rhombohedral Ti₂ZnMgO₆ (R3), +0.5% biaxial strain in the (0001) plane | PET-MAD-S 1.6 (machine-learned potential) | average volume per atom: 10.3 A^3/atom
In3SbPAs (P3m1) | PET-OMAD-S+D3(BJ) (machine-learned potential) | average volume per atom: 28.3 A^3/atom
monoclinic HfSiC₂ (Cm), +6.75% shear strain between [010] and [100] | PBE (remark: doubtful: the k-points may have missed a band edge, or a crossing of bands) | calculated E_gap: 0.68 eV
GeSSe, nanosheet | PW91 (remark: doubtful: the smearing may have much effect on the result) | mean 2D Young's modulus: 57.45 N/m